According to r2SCAN-D4//ωB97X-D3(BJ), gaseous RhO(OH) (name: hydroxooxorhodium) (remark: not checked against measurements; an electronic state is unsure) has an anion vertical detachment energy of 2.43 eV.

According to PBE0-D3(BJ)//ωB97X-D3(BJ), gaseous ZrCl(NH2)3 (name: triamidochlorozirconium) (remark: not checked against measurements; the ion is at best metastable) has an anion vertical detachment energy of 0.93 eV.

According to ωB97M-V//ωB97X-D3(BJ), gaseous TeMe(SiH3) (name: methyl(silyl)tellurium) (remark: not checked against measurements; spin-contaminated) has an anion vertical detachment energy (the anion is in loosely held pieces) of 2.36 eV.

According to r2SCAN-D4//ωB97X-D3(BJ), gaseous BCl3(NH3) (name: amminetrichloroboron) (remark: not checked against measurements; the ion is at best metastable) has an anion vertical detachment energy (the anion is in loosely held pieces) of 2.11 eV.

According to PBE0-D3(BJ)//ωB97X-D3(BJ), gaseous OsS2 (name: osmium disulfide) (remark: not checked against measurements; not a one-electron transition, so may not be a spectrum's first strong band) has an anion vertical detachment energy of 3.09 eV.

At the B2GP-PLYP-D3(BJ)//ωB97X-D3(BJ) level, gaseous CrO2Cl (name: chlorodioxochromium) (remark: not checked against measurements) shows an anion vertical detachment energy of 2.86 eV.

At the B2GP-PLYP-D3(BJ)//ωB97X-D3(BJ) level, gaseous Ru(NH2)2 (name: diamidoruthenium) (remark: not checked against measurements; a structure keeps a stray imaginary mode) shows an anion vertical detachment energy of 1.24 eV.

At the r2SCAN-D4//ωB97X-D3(BJ) level, gaseous Si2H5(NiPr2) (name: (diisopropylamino)disilane) (remark: not checked against measurements; the ion is at best metastable) shows an anion vertical detachment energy of 0.53 eV.

According to PBE0-D3(BJ)//ωB97X-D3(BJ), gaseous WI6 (name: tungsten hexaiodide) (remark: not checked against measurements; probably a little low, as the bonds to iodine come out too short) has an anion vertical detachment energy of 4.04 eV.

According to ωB97M-V//ωB97X-D3(BJ), gaseous Ge(OH)(dmap) (name: (1-dimethylamino-2-propoxo)(hydroxo)germanium) (remark: not checked against measurements; the ion is at best metastable) has an anion vertical detachment energy (the anion is rearranged) of 0.69 eV.

According to B2GP-PLYP-D3(BJ)//ωB97X-D3(BJ), gaseous FeBr(CO)3 (name: bromotricarbonyliron) (remark: not checked against measurements; spin-contaminated) has an anion vertical detachment energy of 2.58 eV.

According to PBE0-D3(BJ)//ωB97X-D3(BJ), gaseous BCl2(OEt) (name: dichloro(ethoxy)borane) (remark: not checked against measurements; the ion is at best metastable) has an anion vertical detachment energy of 1.64 eV.

At the ωB97M-V//ωB97X-D3(BJ) level, gaseous FNO2 (name: nitryl fluoride) (remark: not checked against measurements; spin-contaminated) shows an anion vertical detachment energy (the anion is much stretched) of 3.75 eV.

At the r2SCAN-D4//ωB97X-D3(BJ) level, gaseous AlH(OH2) (name: aquahydridoaluminium) (remark: not checked against measurements) shows an anion vertical detachment energy (the anion is in loosely held pieces) of 0.84 eV.

At the B2GP-PLYP-D3(BJ)//ωB97X-D3(BJ) level, gaseous Mn(MeCp)(CO)2 (name: dicarbonyl(methylcyclopentadienyl)manganese) (remark: not checked against measurements; spin-contaminated; an electronic state is unsure) shows an anion vertical detachment energy of 1.59 eV.

According to B2GP-PLYP-D3(BJ)//ωB97X-D3(BJ), gaseous FCN (name: cyanogen fluoride) (remark: not checked against measurements) has an anion vertical detachment energy of 2.41 eV.